DFT results

Q: What does DFT-r2SCAN give for Ca4SSe3 (R-3m)?
A: The density is 3.500 g/cm³, the mean distance to the nearest neighbour is 2.934 Å, the lattice constant a is 4.160 Å, the lattice constant c is 40.78 Å and the mean distance from the Ca site to its 6 nearest neighbours is 2.942 Å.

Task: estimate the DFT-r2SCAN result for Ba₃Sb₂Si₂ (No. 71).
Answer: density 4.880 g/cm³, mean distance to the nearest neighbour 2.985 Å, lattice constant a 4.981 Å, lattice constant b 5.021 Å, lattice constant c 19.37 Å and mean distance from the Sb site to its 2 nearest neighbours 2.830 Å

Task: estimate the DFT-r2SCAN result for Co₃Fe₃Cu₂ (No. 65).
Answer: density 8.578 g/cm³, mean distance to the nearest neighbour 2.491 Å, lattice constant a 6.884 Å, lattice constant b 7.296 Å, lattice constant c 3.634 Å and mean distance from the Co site to its 12 nearest neighbours 2.526 Å

Task: estimate the DFT-PBEsol result for Ti₂NbPt₃ (No. 38).
Answer: density 13.74 g/cm³, mean distance to the nearest neighbour 2.693 Å, lattice constant a 4.642 Å, lattice constant b 2.757 Å, lattice constant c 14.62 Å and mean distance from the Pt site to its 12 nearest neighbours 2.812 Å

Task: estimate the DFT-HSE06 result for MgZn₃Se₄ (No. 8).
Answer: density 4.644 g/cm³, mean distance to the nearest neighbour 2.480 Å, lattice constant a 15.09 Å, lattice constant b 4.073 Å, lattice constant c 7.059 Å and β of the conventional cell 117.8 °

Task: estimate the r2SCAN+D3(BJ) result for CuZnGaO₃ (No. 156).
Answer: density 6.806 g/cm³, mean distance to the nearest neighbour 2.032 Å, lattice constant a 2.976 Å, lattice constant c 7.846 Å and mean distance from the Ga site to its 6 nearest neighbours 2.016 Å

Q: What does DFT-r2SCAN give for VNi (No. 166)?
A: The density is 7.742 g/cm³, the mean distance to the nearest neighbour is 2.537 Å, the lattice constant a is 2.537 Å, the lattice constant c is 12.66 Å and the shortest distance from Ni to another atom is 2.537 Å.

Q: What does DFT-PBEsol give for NaIn₃ (No. 221)?
A: The density is 6.176 g/cm³, the mean distance to the nearest neighbour is 3.269 Å, the lattice constant a is 4.623 Å and the mean distance from the Na site to its 12 nearest neighbours is 3.269 Å.

Task: estimate the DFT-HSE06 result for Pb₂FeH₆ (No. 225).
Answer: density 8.043 g/cm³, mean distance to the nearest neighbour 1.838 Å, lattice constant a 7.327 Å and mean distance from the Pb site to its 12 nearest neighbours 2.599 Å

Task: estimate the DFT-PBEsol result for Ir₂TiCuAl₂ (No. 99).
Answer: density 10.93 g/cm³, mean distance to the nearest neighbour 2.584 Å, lattice constant a 2.954 Å, lattice constant c 19.13 Å and mean distance from the Ti site to its 14 nearest neighbours 2.884 Å

Q: What does DFT-r2SCAN give for MoCu₃S₄ (No. 46)?
A: The density is 4.589 g/cm³, the mean distance to the nearest neighbour is 2.229 Å, the lattice constant a is 6.891 Å, the lattice constant b is 7.770 Å and the lattice constant c is 11.21 Å.

Task: estimate the HSE06+D3 result for Ga₂TeS (No. 156) (P3m1-ordered, unlike-pair fraction 33%).
Answer: density 4.714 g/cm³, mean distance to the nearest neighbour 2.465 Å, lattice constant a 3.838 Å and lattice constant c 33.04 Å

Task: estimate the DFT-r2SCAN result for Pb₂SnNbO₆ (No. 123).
Answer: density 8.796 g/cm³, mean distance to the nearest neighbour 2.193 Å, lattice constant a 4.093 Å, lattice constant c 8.137 Å and mean distance from the Nb site to its 6 nearest neighbours 2.025 Å

Task: estimate the DFT-HSE06 result for Ni2GeO4 (Fd-3m) (+3% uniaxial strain along [110]).
Answer: density 5.986 g/cm³, mean distance to the nearest neighbour 1.857 Å, shortest distance from Ge to its first shell of neighbours 1.777 Å, longest distance from Ge to its first shell of neighbours 1.784 Å and mean transverse strain -0.886 %

Q: What does DFT-r2SCAN give for BePb₅S₄Te₂ (No. 156)?
A: The density is 5.857 g/cm³, the mean distance to the nearest neighbour is 2.676 Å, the lattice constant a is 4.145 Å, the lattice constant c is 27.22 Å and the mean distance from the Pb site to its 4 nearest neighbours is 2.955 Å.

Q: What does DFT-r2SCAN give for LiAu₄Sn (No. 216)?
A: The density is 12.80 g/cm³, the mean distance to the nearest neighbour is 2.910 Å, the lattice constant a is 7.796 Å and the mean distance from the Li site to its 16 nearest neighbours is 3.267 Å.